At the GGA-PBE level, a neutral vanadium-on-bismuth antisite (site 2 of 2) in Bi2VAsO8 (C2, #5) (periodic cell with 24 atoms) shows an average outward relaxation of the first-neighbor shell around the defect of -0.047 Å and a maximum atomic displacement in the host lattice of 0.188 Å. At the PBE+D3(BJ) level, an ultrathin sheet of WMoSe4 (Pmma, #51) (1L nanosheet) shows an average nearest-neighbor distance ⟨dNN⟩ of 2.534 Å, a thickness t measured between outermost atomic centres of 3.363 Å, a cell parameter a of 3.286 Å and a length of lattice vector b of 5.692 Å. According to optB88-vdW, a neutral N vacancy in MoN (P63/mmc) (under -0.8% of biaxial strain in the (0001) plane, 32-atom cell) has a D(E) averaged from about 0.4 eV below to about 0.4 eV above EF of 0.416 states/eV per atom. At the r²SCAN+rVV10 level, a neutral W vacancy in TaWS3Te (P3m1) (24-atom cell) (remark: doubtful) shows a D(E) averaged from about 0.4 eV below to about 0.4 eV above EF of 0.533 states/eV per atom. At the PET-OMAD-S (machine-learned potential) level, the (11-20) surface of theta-tantalum nitride (4.4-Å-thick slab) shows a surface energy per unit area of 3.06 J m⁻². According to PET-OMat-S (machine-learned potential), a tin dopant on a boron site (Sn_{B}) in calcite-type gallium borate (R-3c, #167) (1 in every 8 substituted) has a substitutional energy of 5.49 eV. According to rVV10, an ultrathin sheet of SnGeSe2 (Pmc21, #26) (1L nanosheet) (remark: doubtful) has an ionization potential of 4.91 eV. According to optB88-vdW, an ultrathin sheet of Hf2SeS3 (remark: doubtful) has an electron affinity (EA) of 5.34 eV. At the PBE+D3(BJ) level, a bromine dopant on a sulfur site (Br_{S}) in WMoS2Se2 (P-6m2, #187) (1 in every 8 substituted) shows a substitutional energy of 1.89 eV. According to GGA-PBE, a neutral vacant ruthenium site (Va_{Ru}) in NbRu2Al (P4/mmm, #123) (periodic cell with 32 atoms) has a D(E) averaged from about 0.4 eV below to about 0.4 eV above EF of 0.374 states/eV per atom. According to GGA-PBEsol, In3AlGaP3As2 (Cm, #8) has a calculated bandgap energy of 0.67 eV. According to GGA-PBE, the (001) surface of bcc indium (9.5-Å-thick slab) has an average nearest-neighbor distance ⟨dNN⟩ of 3.238 Å, a slab thickness d between the centres of the outermost atoms of 7.190 Å and a shortest interatomic distance d_min of 3.221 Å.